Computed values

We ran r2SCAN on Mo5Ti11N15 (P4mm, tetragonal) and found that its formation energy from the elements is -1.47 eV/atom. We ran PBEsol on Ni2Ge2P (P21/m) and found that its formation energy from the elements is -0.33 eV/atom. When Ba4Sc3TcO12 (Cmmm) is calculated with r2SCAN, the formation energy from the elements is -3.10 eV/atom. We ran r2SCAN on Na4Al3Ge3HO12 (P-43n) and found that its formation energy from the elements is -2.26 eV/atom. We ran r²SCAN+rVV10 on ordered AgGaTe0.5Se1.5 (C2, monoclinic) and found that its formation energy from the elements is -0.45 eV/atom. When AuTa3 (P4/nmm, tetragonal) is calculated with r2SCAN, the formation energy from the elements is -0.10 eV/atom. When ScSbO2S (Pnma, orthorhombic) is calculated with HSE06+D3, the formation energy from the elements is -2.11 eV/atom. We ran r²SCAN+rVV10 on Co2Zr25Br48 (R3m) and found that its formation energy from the elements is -1.38 eV/atom. We ran r²SCAN+rVV10 on TaAuAg2Te4 (P-42m, tetragonal) and found that its formation energy from the elements is -0.21 eV/atom. We ran r²SCAN+rVV10 on ZnCoLa2B (P4/nmm, tetragonal) and found that its formation energy from the elements is -0.34 eV/atom. When TaIrTi6Sr16O32 (P2/m, monoclinic) is calculated with r²SCANh, the formation energy from the elements is -3.23 eV/atom. When Nb8Al7FeO32 (Pm, monoclinic) is calculated with r2SCAN, the formation energy from the elements is -3.00 eV/atom. When Pd3Zr25Ge12 (P-31m, trigonal) is calculated with r2SCAN, the formation energy from the elements is -0.79 eV/atom. When RhAlLa2O6 (P21/c, monoclinic) is calculated with r2SCAN, the formation energy from the elements is -2.99 eV/atom. We ran HSE06 on ZrSc2O5 (Cmcm, orthorhombic) and found that its formation energy from the elements is -3.68 eV/atom. We ran r²SCAN+rVV10 on MgLi2SiTe2Se2 (Pmn21, orthorhombic) and found that its formation energy from the elements is -0.90 eV/atom. We ran r2SCAN on CoAcSi (P213, cubic) and found that its formation energy from the elements is -0.51 eV/atom. We ran r2SCAN on Hf3Sr2O8 (C2/m, monoclinic) and found that its formation energy from the elements is -3.62 eV/atom. We ran r2SCAN on Sn4HfO6 (P-421c, tetragonal) and found that its formation energy from the elements is -1.96 eV/atom. We ran r²SCAN+rVV10 on RhTe2 (rhodium ditelluride) (Pnma, orthorhombic) and found that its formation energy from the elements is -0.45 eV/atom. We ran r²SCAN+U on Ni2MgO4 (Cccm, orthorhombic) and found that its formation energy from the elements is -1.59 eV/atom. When Ir3Ni2W3 (Amm2, orthorhombic) is calculated with r2SCAN, the formation energy from the elements is -0.18 eV/atom. When LaReO4(CO3) (P21) is calculated with r²SCAN+rVV10, the formation energy from the elements is -2.30 eV/atom. When MgLi6Te4 (P42/nmc, tetragonal) is calculated with r²SCAN+rVV10, the formation energy from the elements is -1.13 eV/atom. We ran r2SCAN on Al2TbSi2 (P-3m1, trigonal) and found that its formation energy from the elements is -0.43 eV/atom. We ran HSE06 on Ta2HfMgO8 (C2/c, monoclinic) and found that its formation energy from the elements is -3.15 eV/atom. When WV12Ta6TiS38 (P1, triclinic) is calculated with r2SCAN, the formation energy from the elements is -1.15 eV/atom. We ran r²SCAN+rVV10 on WMoSe2S2 (P-6m2) and found that its formation energy from the elements is -0.81 eV/atom. We ran r2SCAN on SrB2O4 (strontium metaborate) (Pbcn, orthorhombic) and found that its formation energy from the elements is -2.92 eV/atom. When Cd6Si2As5Cl5 (C2, monoclinic) is calculated with r²SCAN+rVV10, the formation energy from the elements is -0.67 eV/atom. We ran r2SCAN on MoSb2S (P-1, triclinic) and found that its formation energy from the elements is -0.40 eV/atom. We ran r2SCAN on Zn3Ni5B2 (P4/mbm, tetragonal) and found that its formation energy from the elements is -0.24 eV/atom.